First-principles data

With WC, we obtain for HfMn₃CuZn (R3m, No. 160) a density of electronic states g(E) within roughly 0.2 eV on either side of the Fermi level of 0.935 states/eV per atom.
With HSE06, we obtain for Nb₆Cr (C2/m, No. 12) a density of electronic states g(E) within roughly 0.2 eV on either side of the Fermi level of 0.907 states/eV per atom.
Calculations on Ti₂Nb₂C₃ (I4/mmm, No. 139) with PBEsol yield a density of electronic states g(E) within roughly 0.2 eV on either side of the Fermi level of 0.581 states/eV per atom, a G_H of 137.7 GPa, a Young's modulus (Voigt–Reuss–Hill average) of 347.5 GPa, a C11 of 513.6 GPa, a C12 of 143.9 GPa and a C13 of 118.0 GPa.
Calculations on Ti3Ru2Cu (P4/mmm) with OFR2 yield a density of electronic states g(E) within roughly 0.2 eV on either side of the Fermi level of 0.706 states/eV per atom.